low-density a-InGaZnO4 (ρ = 5.53 g/cm³), O atom (of those within 4 Å) whose 1s level changes most at an O vacancy (charge +2); r2SCAN ΔSCF (remark: not checked against measurements; a learned potential made the glass; some sites include a lasting rearrangement of the glass); scatter (1σ) of the core-level O 1s binding-energy shift (over 33 sites) 0.57 eV
a-In–Ga–Zn–O with cation ratio In:Ga:Zn = 3:1:2, O atom (of those within 4 Å) whose 1s level changes most at an O vacancy holding one H (charge +1); LAK ΔSCF on r2SCAN geometries (remark: not checked against measurements; a learned potential made the glass; some sites aren't minima in HSE06; some sites include a lasting rearrangement of the glass); scatter (1σ) of the core-level O 1s binding-energy shift (over 21 sites) 0.42 eV
amorphous indium zinc oxide with an atomic In:Zn ratio of 1:1, O atom (of those within 4 Å) whose 1s level changes most at an O vacancy holding one H (charge +1); HSE06 ΔSCF on r2SCAN geometries (remark: not checked against measurements; a learned potential made the glass; some sites aren't minima in HSE06; some sites include a lasting rearrangement of the glass); scatter (1σ) of the core-level O 1s binding-energy shift (over 21 sites) 0.23 eV
amorphous indium gallium oxide with an atomic In:Ga ratio of 1:2, hydroxyl's O at interstitial H (charge +1); LAK ΔSCF on r2SCAN geometries (remark: a learned potential made the glass; some sites aren't minima in HSE06; some sites include a lasting rearrangement of the glass); scatter (1σ) of the core-level O 1s binding-energy shift (over 32 sites) 0.41 eV
a-In–Ga–Zn–O with cation ratio In:Ga:Zn = 1:1:4, hydroxyl's O at interstitial H (charge +1); r2SCAN ΔSCF (remark: a learned potential made the glass; most sites include a lasting rearrangement of the glass); scatter (1σ) of the core-level O 1s binding-energy shift (over 23 sites) 0.48 eV
a-In–Ga–Zn–O with cation ratio In:Ga:Zn = 2:1:1, O atom (of those within 4 Å) whose 1s level changes most at an O vacancy holding one H (charge +1); LAK ΔSCF on r2SCAN geometries (remark: not checked against measurements; a learned potential made the glass; some sites include a lasting rearrangement of the glass); scatter (1σ) of the core-level O 1s binding-energy shift (over 24 sites) 0.38 eV
a-In–Ga–Zn–O with cation ratio In:Ga:Zn = 1:1:2, hydroxyl's O at interstitial H (charge +1); HSE06 ΔSCF on r2SCAN geometries (remark: a learned potential made the glass; some sites include a lasting rearrangement of the glass); scatter (1σ) of the core-level O 1s binding-energy shift (over 34 sites) 0.42 eV